DFT results

With r²SCAN, we obtain for the (110) surface of Ba2YTaO6 [Fm-3m] (ending in 2 O over Ba2YTaO2) an occupied surface-state level above the bulk VBM of 0.44 eV, an energy of the lowest unoccupied surface state below the CBM of 0.70 eV and an isotropic surface stress f (tensile positive) of 0.0 N/m.

With r²SCAN, we obtain for the (213̄2) SrCa₂O₃ surface [P3̄m1] (terminated by SrCa₂O₃ over SrCa₂O₃) an occupied surface-state level above the bulk VBM of 0.23 eV, an energy of the lowest unoccupied surface state below the CBM of 0.65 eV and an isotropic surface stress f (tensile positive) of 0.8 N/m.

Calculations on the (101) BaAgSeF surface [P4/nmm] (terminated by Se over AgF) with r²SCAN yield an occupied surface-state level above the bulk VBM of 0.51 eV and an isotropic surface stress f (tensile positive) of 0.2 N/m.

With r2SCAN+U, we obtain for the (111) surface of FeSbO4 [Cmmm] (ending in 2 O over FeSb) an occupied surface-state level above the bulk VBM of 0.45 eV, an energy of the lowest unoccupied surface state below the CBM of 0.15 eV and an isotropic surface stress f (tensile positive) of 2.0 N/m.

Calculations on the (101̄) AgVP₂O₇ surface [P2₁/c] (terminated by O (out of PO) over O, P (out of PO), O, O, P, 3 O, AgV, AgV, 3 O, P, O, O and PO) with r2SCAN+U yield an occupied surface-state level above the bulk VBM of 0.22 eV and an isotropic surface stress f (tensile positive) of 0.3 N/m.

Calculations on the (100) Ca₂PO₃N surface [Pnma] (terminated by O over Ca) with r²SCAN yield an occupied surface-state level above the bulk VBM of 0.18 eV, an energy of the lowest unoccupied surface state below the CBM of 1.77 eV and an isotropic surface stress f (tensile positive) of 0.1 N/m.

Calculations on a (100)-oriented surface of HfP₂O₇ (hafnium pyrophosphate) [Pa3̄] (terminated by O over P) with r²SCAN yield an occupied surface-state level above the bulk VBM of 1.50 eV and an isotropic surface stress f (tensile positive) of 2.8 N/m.

Calculations on a (011)-oriented surface of RbCdBr₃ (rubidium cadmium bromide) [Pnma] (terminated by Br over Cd) with r2SCAN+rVV10 yield an occupied surface-state level above the bulk VBM of 0.23 eV and an isotropic surface stress f (tensile positive) of 0.1 N/m.

Calculations on the (11-2) surface of BaPt(PO4)2 [C2/m] (ending in O over O and O) with r²SCAN yield an occupied surface-state level above the bulk VBM of 0.22 eV, an energy of the lowest unoccupied surface state below the CBM of 1.27 eV and an isotropic surface stress f (tensile positive) of 1.1 N/m.

Calculations on the (101) Lu₂TiO₅ surface [Pnma] (terminated by O over Ti, Lu, O, 2 O, O, O, Ti, Lu, LuO and O) with r²SCAN yield an occupied surface-state level above the bulk VBM of 0.80 eV and an isotropic surface stress f (tensile positive) of 3.2 N/m.

With r²SCAN, we obtain for the (201̄) BaCF surface [C2/m] (terminated by F over C) an occupied surface-state level above the bulk VBM of 0.28 eV and an isotropic surface stress f (tensile positive) of 0.4 N/m.

Calculations on the (101̄2) Zn₂InGaO₅ surface [P6₃/mmc] (terminated by half a layer of O over O, half a layer of Ga, Zn, half a layer of O and O) with r²SCAN yield an occupied surface-state level above the bulk VBM of 0.11 eV and an isotropic surface stress f (tensile positive) of 0.8 N/m.

Calculations on a (001)-oriented surface of Ca₂B₂O₅ (calcium pyroborate) [P2₁2₁2₁] (terminated by O over Ca) with r²SCAN yield an occupied surface-state level above the bulk VBM of 0.36 eV, an energy of the lowest unoccupied surface state below the CBM of 0.21 eV and an isotropic surface stress f (tensile positive) of 0.9 N/m.

Calculations on the (110) Al₂SeS₂ surface [I4₁md] (terminated by Al over half a layer of S and Se) with r2SCAN+rVV10 yield an occupied surface-state level above the bulk VBM of 0.11 eV and an isotropic surface stress f (tensile positive) of -0.2 N/m.

With r2SCAN+U+rVV10, we obtain for the (110) Cs₃CoCl₅ surface [I4/mcm] (terminated by half a layer of Cs₂Cl₂ over Cs) an occupied surface-state level above the bulk VBM of 0.28 eV and an isotropic surface stress f (tensile positive) of -0.1 N/m.

With r²SCAN, we obtain for the (001) Ba₂V₂Te₂O₁₁ surface [P2₁/m] (terminated by O over V, 2 O, O, BaO and 2 Te) an occupied surface-state level above the bulk VBM of 0.20 eV and an isotropic surface stress f (tensile positive) of 0.3 N/m.